Computed values

With HSE06, we obtain for the (001) surface of AlAu4 (I4/m, no. 87) (9.5 Å thick) an E_vac − E_F of 4.37 eV.
With r2SCAN, we obtain for the (010) surface of CuHf2Ge (P2_1/m, no. 11) (3.7 Å thick) an E_vac − E_F of 3.60 eV.
With r2SCAN, we obtain for a two-dimensional structure of SnMnSe4 (P2/m, no. 10) (2 monolayers) (remark: doubtful) an E_vac − E_F of 5.86 eV.
Calculations on the (11-20) surface of ZrSc2N3 (P-3m1, no. 164) (9.5 Å thick) with PBEsol yield an E_vac − E_F of 2.52 eV.
With optPBE-vdW, we obtain for the (110) surface of Al3Ni2Ru3Ti2 (P4mm, no. 99) (8.5 Å thick) an E_vac − E_F of 4.78 eV.
Calculations on the (110) surface of VSn (I4/mmm) (9.0 Å film) with PBEsol yield an E_vac − E_F of 4.43 eV.
Calculations on the (10-10) surface of Au6SrBa2 (P6/mmm, no. 191) (21.4 Å thick) with HISS yield an E_vac − E_F of 3.19 eV.
Calculations on the (100) surface of LaPt2ZnSi (P4/nmm) (8.4 Å film) with rev-vdW-DF2 yield an E_vac − E_F of 3.85 eV.
With vdW-DF, we obtain for the (100) surface of LaHf2Ir2 (I4/mmm) (6.7 Å film) an E_vac − E_F of 3.18 eV.
Calculations on the (10-10) surface of Ti2WO6 (P-31m, no. 162) (12.9 Å thick) with HSE06 yield an E_vac − E_F of 3.12 eV.
With HSE06, we obtain for a slab model of the (001) surface of Sn2Cu (around 12 angstroms thick, outermost tin swapped out for aluminum) an E_vac − E_F of 4.08 eV.
With r2SCAN+SOC, we obtain for the (110) surface of PtRh2Ir (P4/mmm, no. 123) (3.8 Å thick) an E_vac − E_F of 5.51 eV.
Calculations on the (100) surface of Ga2Ni2Sr (P4/nmm, no. 129) (4.2 Å thick) with r2SCAN yield an E_vac − E_F of 2.29 eV.
Calculations on the (110) surface of GaPdNb (I4mm, no. 107) (8.2 Å thick) with TM yield an E_vac − E_F of 4.28 eV.
With r2SCAN, we obtain for the (101) surface of Zn4Cu5Ag (P4/mmm, no. 123) (8.6 Å thick) an E_vac − E_F of 4.20 eV.
Calculations on a sheet of HfZrSeTe3 (Cm) (1 layer) with rVV10 yield an E_vac − E_F of 4.89 eV.